Formula, System, Functional, Remark, ¹⁷O quadrupolar coupling constant C_Q [MHz]
amorphous InGaZnO4, "O atom (bonded to 2 In, 1 Ga and 1 Zn; 2.68 Å from the defect) at interstitial H (charge -1; as H on metal; nearest metals Zn at 1.6 Å, Ga at 1.8 Å, Ga at 2.7 Å, In at 3.1 Å and Ga at 3.3 Å)", LAK on r2SCAN geometries, such values missed their lab check; a learned potential made the glass; usually not the lowest form at this charge, -2.90